First-principles data

## gaseous MgH(NHMe), name: hydrido(methylamido)magnesium
ωB97M-V//ωB97X-D3(BJ) results
N 2p character of the orbital vacated on vertical ionization: 85 %
H 1s character of the orbital vacated on vertical ionization: 10 %
r_rms (ionized orbital, vertical ionization): 1.3 Å

## bare Co(0001), reaction AlMe2(OiPr) → AlCH3* + CH3* + C3H7O* (in which further bonds part too; AlMe2(OiPr) = isopropoxodimethylaluminium), 0.84 nm² cell
rev-vdW-DF2//r2SCAN+rVV10 results
remark: r2SCAN+rVV10 missed its lab check on barriers; a higher saddle may lie on the way; a lower path may exist; other bonds change too
Ea from the adsorbed state: 0.71 eV
apparent activation energy relative to the separated reactants: -0.84 eV
largest barrier from a minimum on the path itself: 0.89 eV

## fcc Cu(111) / Ti-terminated Mn5Si3-type Ti5Si3(10-10) junction, listed from the bottom up, matched at 20:3 surface cells, strained by up to 1.8%, each crystal's close-packed rows turned from the last one's by 3°
PBEsol + Landauer transport results
remark: the same calculation in r2SCAN missed its lab check on sharp joins of pure metals; an idealized interface; its magnetic state is unsure
areal resistance: 3.10 fΩ m²
electron reflection coefficient R (mean), bottom Cu side incidence: 82.7 %
R̄ (incident from the upper Ti5Si3): 36.5 %
conductance per area from the Landauer formula: 0.1922 ×10¹⁵ S/m²

## Zr3Al (Pm-3m), V_Zr
PBEsol + dilute-defect thermodynamics results
remark: the same calculation in r2SCAN missed its lab check on diffusion in compounds
E_f^eff (300 °C, stoichiometric): 2.16 eV
apparent activation energy of defect formation at 300 °C for a 0.2 at.% Al excess: 1.94 eV
apparent activation energy of defect formation at 300 °C for a 0.2 at.% Zr excess: 2.38 eV

## Na interstitial in a-Al3O3N, charge +1, Fermi level at mid-gap, mean over cells' lowest sites
DFT (r2SCAN) results
remark: not checked against measurements; a learned potential made the glass; the glass settled further in some cells
formation energy with μ_Na = E(bulk Na): -0.95 eV
solution energy relative to a free sodium atom: -2.03 eV

## methylated a-SiO2 (SiOCH model) with 2.8 Si-CH3 and 1.4 OH per nm², reaction O-H* + MoO2Cl2 → O-MoO2Cl* + HCl at a full inhibitor layer of butylphosphonic acid (bound by BuPO3H2 + OH* → PC4H10O3* + H2O; 0.7 per nm²), 1.45 nm² cell
rev-vdW-DF2//r2SCAN+rVV10 results
remark: not checked against measurements; one patch of a glass that a learned potential made; the separated products may be too high; the slab may have a lower form
reaction energy from the separated reactants to the separated products: 0.53 eV

## NH2/NH-terminated amorphous Si3N4 (4.3 NH2/nm², 4.3 NH/nm²), reaction N-H* + HfCl4 → N-HfCl3* + HCl at a full inhibitor layer of benzenethiol (bound by PhSH + NH2* → C6H5S* + NH3; 3.4 per nm²), 1.16 nm² cell
rev-vdW-DF2//r2SCAN+rVV10 results
remark: not checked against measurements; its edge-sharing tetrahedra may be unusually reactive; one patch of a glass that a learned potential made; the slab has a lower form
apparent activation energy relative to the separated reactants: 1.37 eV
Ea from the adsorbed state: 1.77 eV
increase in TS energy caused by the inhibitor, relative to the uninhibited surface, each at its best site: 2.44 eV
ΔE, separated reactants → adsorbed products: 1.36 eV
reaction energy from the separated reactants to the separated products: 1.58 eV

## argutite (germanium dioxide), V_O, charge +1, spin 1/2, about C2v symmetry, nucleus: Ge with 6 O at 1.87 to 1.95 Å, 3.41 Å from the atom with the most spin
hybrid DFT (HSE06) results
remark: this charge is never the stable one; the isotropic part lacks core polarization
isotropic component of the germanium-73 hyperfine tensor: -33.8 MHz
b(⁷³Ge) (hyperfine tensor with A∥ = a + 2b): -1.35 MHz

## amorphous InGaZnO4 of low density (4.75 g/cm³), O atom (of a hydroxyl; neighbours Ga at 1.97 Å (which has 4 O), In at 2.24 Å (5 O), Zn at 2.31 Å (5 O); H at 0.966 Å; 0.97 Å from the defect) at interstitial H (charge +1; as a hydroxyl; nearest metals Ga at 2.4 Å, In at 2.6 Å, Zn at 2.8 Å, Ga at 3.2 Å and Zn at 3.3 Å), 1 eV broadening, energy scale calibrated to ZnO's measured peak
r2SCAN with half a core hole results
remark: such values missed their lab check; a learned potential made the glass
O K-edge XANES onset energy at σ = 0.25 Mb: 533.82 eV
O K-edge XAS centroid (528–548 eV): 540.06 eV
photon energy of the 1st of 4 absorption maxima at the oxygen K edge: 535.6 eV
O K-edge XAS peak position (peak 2 of 4): 538.3 eV
energy of the 3rd of 4 absorption maxima at the oxygen K edge: 541.2 eV
energy of the 4th of 4 peaks in the oxygen K-edge X-ray absorption spectrum: 546.4 eV

## reaction W(N(CH3)2)2* + O* → W(CH3NCH2)(N(CH3)2)* + OH* on W(110)
harmonic transition-state theory on r2SCAN+rVV10//rev-vdW-DF2 results
remark: the same calculation in rev-vdW-DF2 missed its lab check on barriers
log10 of the forward reaction rate per site in s⁻¹ at unit coverages and 200 °C: -5.8
log10 of the forward reaction rate per site in s⁻¹ at unit coverages and 300 °C: -2.6
log10 of the forward reaction rate per site in s⁻¹ at unit coverages and 400 °C: -0.3
lg(k_rev/s⁻¹) at 300 °C, site-normalised, unit coverages: 1.4

## gas-phase DEA channel S(NH2)2 + e⁻ → H2NS + NH2⁻
PBE0-D3(BJ)//ωB97X-D3(BJ) results
remark: not checked against measurements
Eth (thermochemical, 0 K): 1.94 eV

## the gas-phase reaction Hf(CH3O)3Cp + Si(OH)2(OSiH3)2 → Hf(OSi(OH)(OSiH3)2)(CH3O)2Cp + CH3OH, second reactant: a molecular model of a geminal silanol; surface modeled: silica
PBE0-D3(BJ)//ωB97X-D3(BJ) results
remark: not checked against measurements
reaction enthalpy ΔHr (298 K): -36.6 kJ/mol

## amorphous In-Ga-O with In:Ga = 3:1, O atom (bonded to 4 In; 2.34 Å from the defect) at an O vacancy (charge +2; the missing O was bonded to 4 In; nearest metals In at 2.4 Å, In at 2.5 Å, In at 2.6 Å, In at 3.1 Å and In at 3.2 Å)
DFT (r2SCAN) results
remark: such values missed their lab check; a learned potential made the glass; includes a lasting rearrangement of the glass
¹⁷O QCC (C_Q): -1.95 MHz
ηQ: 0.49

## the reaction CH2CC(C)CHCHC* → CH2CCCHCHC* + C* on Ni/Si-terminated NiSi(111)
harmonic transition-state theory on RPBE//rev-vdW-DF2 results
log10(kf/s⁻¹) at 200 °C: -3.2
log10(kf/s⁻¹) at 300 °C: -0.5
log10(kf/s⁻¹) at 400 °C: 1.5

## clean Al(111) surface, surface Al atom (bonded to 8 Al, and to Mo of the adsorbate; 0.1 Å above the adsorbate-free surface's top heavy atom) beside the adsorbed product of the step MoCl4* → MoCl3* + Cl* (earlier: MoCl5 dissociates at its bond to Cl), coverage 0.91 per nm²
r2SCAN on r2SCAN+rVV10 geometries results
remark: the product may have lower forms
ground-state q_Bader(Al): 0.61 e
final-state partial charge on Al from Bader analysis, including the charge of the core hole: -1.69 e

## Si(111) with one H bonded to every outermost Si atom, etch step (*Si)3SiH + H2O(g) → (*Si)3Si(OH) + H2(g) (H2O replacing H), 1.15 nm² cell
RPBE//r2SCAN+rVV10 results
remark: r2SCAN+rVV10 missed its lab check on barriers
intrinsic activation energy (relative to the adsorbed reactant): 1.72 eV
ETS relative to the separated reactants: 1.77 eV
reverse activation barrier relative to the adsorbed products: 2.15 eV
overall energy barrier, desorption included (largest energy rise from any state to any later state): 1.77 eV